compound  space group  theory  remark  result
Ba₂NF(101̄4) (R3̄m)/Si(110) (Fd3̄m) heterojunction, fit 2  -  r2SCAN+rVV10 with HSE06 band edges  -  valence offset (film less substrate) -0.204 eV; conduction offset (film less substrate) 0.519 eV
P63/mmc Zr2InN(0001) on I-42m Cu2ZnSiTe4(103)  -  r2SCAN+rVV10  this method failed a lab check: work of separation  work of separation 2.80 J/m²
PbS(110) (Fm3̄m)/B₆As(101̄1) (R3̄m) heterojunction  -  r2SCAN+rVV10 with HSE06 band edges  -  valence offset (film less substrate) 0.999 eV; conduction offset (film less substrate) -1.95 eV
Ni4SnAs3  P-6m2  r²SCAN  -  formation energy -0.26 eV per atom
Pd(111) on a Hf-ended SrHfO₃(010) substrate  -  r2SCAN+rVV10  this method failed a lab check: a work of adhesion's change between two substrates  work of separation 1.50 J/m²; work of adhesion (at most twice the metal's surface energy) 1.50 J/m²; contact angle 102 degrees
ScNbO₄(010) (P2/c) covered by AlGaN₂(010) (Pmc2₁) [wurtzite (10-10)]  -  r2SCAN+rVV10  -  work of separation 1.77 J/m²; shortest distance across 1.98 Å; interface dipole 0.476 eV
MgSe₂(100) (Pa3̄) covered by MoC(101̄0) (P6̄m2)  -  r2SCAN+rVV10  this method failed a lab check: work of separation  work of separation 1.17 J/m²
Re(0001) on CaF2(111) (fluorite structure)  -  r2SCAN+rVV10  this method failed a lab check: a work of adhesion's change between two substrates  work of separation 0.560 J/m²; work of adhesion (at most twice the metal's surface energy) 0.559 J/m²; contact angle 146 degrees
Cu(111) (Fm3̄m) covered by Zn(0001) (P6₃/mmc)  -  r2SCAN+rVV10  -  work of separation 2.25 J/m²; shortest distance across 2.40 Å; contact potential -0.712 eV
1L-PtSeTe/1L-WTe₂  -  r2SCAN+rVV10 with HSE06 band edges  -  electron barrier from the lower sheet into the upper -0.0377 eV
R-3m CuFeO2(01-12) on C2/m Ga2O3(100)  -  r2SCAN+rVV10 with HSE06 band edges  -  valence offset (film less substrate) 2.24 eV; conduction offset (film less substrate) -0.213 eV
Ni(111) on LaPO4(010) (monazite structure)  -  r2SCAN+rVV10 with HSE06 band edges  -  electron barrier 3.53 eV
Os in Al at 600 K  -  r²SCAN  -  free energy of segregation to grain boundaries -0.464 eV; segregation energy at the deepest site -0.595 eV; volume added per dissolved atom -7.95 Å³
Au(111) on a Ta-ended Ta₂N(0001) substrate  -  r2SCAN+rVV10  -  work of separation 4.00 J/m²; work of adhesion (at most twice the metal's surface energy) 2.45 J/m²; contact angle 0 degrees; spacing 2.10 Å
P6/mmm YSi2(10-11) on I4/mmm Ba2SnO4(001), fit 2  -  r2SCAN+rVV10  -  shortest distance across 1.73 Å; interface dipole 2.90 eV
ordered Mg₀.₇₅Zn₀.₂₅Te  P4̄3m  DD-RSH-CAM with spin-orbit coupling  -  theoretical excess of the least direct gap over the band gap by DD-RSH-CAM 0.00 eV